DFT results

Mo(110) slab with a p(2×1) array of O adatoms in threefold-coordinated hollows (½ monolayer), surface Mo atom (bonded to O and 10 Mo, and to O and C of the adsorbate; 1.2 Å below the adsorbate-free surface's top heavy atom; one of 2 alike) beside intact adsorbed tricarbonyl(1,3-cyclohexadiene)ruthenium, at a coverage of 0.89/nm² / r²SCAN ΔSCF on r²SCAN+rVV10 geometries (remark: its lab check passed, but had no case like this; at best metastable, as a reacted form is lower) / core-level Mo 3d5/2 binding energy (from the Fermi level, calibrated to one measured line) 228.18 eV / core-level Mo 3d5/2 binding-energy shift (relative to the substrate's own line) 0.29 eV / initial-state part of the Mo 3d5/2 shift (relative to the substrate's own line) 0.37 eV / final-state (screening) part of the Mo 3d5/2 shift (relative to the substrate's own line) -0.08 eV